According to SevenNet-l3i5 (machine-learned potential), InNi3 [I4/mmm] has a lowest optical phonon at the zone centre (negative if imaginary) of 126.2 cm⁻¹.
According to GGA-PBE, chalcopyrite MgSiN2 has a lowest optical phonon at the zone centre (negative if imaginary) of 290.5 cm⁻¹, a mean electronic relative permittivity of 4.451, a long-wavelength refractive index (mean over directions) of 2.110 and a birefringence (extraordinary less ordinary index) of 0.073.
At the PET-OMat-S (machine-learned potential) level, Sn6BiAs3 [R-3m] shows a lowest optical phonon at the zone centre (negative if imaginary) of 22.94 cm⁻¹.
According to GGA-PBEsol, LiFeP [P4/nmm] (-3% uniaxial strain along [001]) has a lowest optical phonon at the zone centre (negative if imaginary) of 251.5 cm⁻¹.
According to SevenNet-0 (machine-learned potential), Sc2AlN3 [P-3m1] has a lowest optical phonon at the zone centre (negative if imaginary) of 151.7 cm⁻¹.
At the Tersoff (force field) level, ordered Si0.5Ge0.5 [P3m1] (-1.5% [1-100] uniaxial strain, lateral dimensions fixed) shows a lowest optical phonon at the zone centre (negative if imaginary) of 81.54 cm⁻¹.
According to PET-MAD-S 1.6+D3(BJ) (machine-learned potential), Te [P3_121] has a lowest optical phonon at the zone centre (negative if imaginary) of 86.29 cm⁻¹.
At the GGA-PBEsol level, InGa2As3 [I-4m2] (-1.6% biaxial strain in the (001) plane) shows a lowest optical phonon at the zone centre (negative if imaginary) of 52.49 cm⁻¹.
According to PET-OMat-S (machine-learned potential), PtGe [Pnma] (with the lattice vectors of NiGe) has a lowest optical phonon at the zone centre (negative if imaginary) of 88.38 cm⁻¹.
At the CHGNet 0.3.0 (machine-learned potential) level, PtNiAl2 [P4/mmm] shows a lowest optical phonon at the zone centre (negative if imaginary) of 86.13 cm⁻¹.
According to CHGNet 0.3.0 (machine-learned potential), Al2NP [R3m] (under biaxial strain of +1.5% in the (0001) plane) (remark: doubtful: it relaxed to a cell whose proportions differ from the given one's by over 8%) has a lowest optical phonon at the zone centre (negative if imaginary) of 109.6 cm⁻¹.
According to r²SCAN, Zr2N2O [P2_1/m] has a lowest optical phonon at the zone centre (negative if imaginary) of 38.62 cm⁻¹.
At the GGA-PBE level, TaRu3 [Pm-3m] shows a lowest optical phonon at the zone centre (negative if imaginary) of 116.8 cm⁻¹.
At the MACE-MPA-0+D3(BJ) (machine-learned potential) level, Ag2InAlO4 [P-6m2] shows a lowest optical phonon at the zone centre (negative if imaginary) of 23.42 cm⁻¹.
At the PET-OMAD-S (machine-learned potential) level, ScGa2AlN4 [P3m1] shows a lowest optical phonon at the zone centre (negative if imaginary) of 100.1 cm⁻¹.
At the PET-MAD-S 1.6 (machine-learned potential) level, Pt2AgZn [Pmmm] (+2% biaxial (100) strain at constant perpendicular cell length) shows a lowest optical phonon at the zone centre (negative if imaginary) of 65.20 cm⁻¹.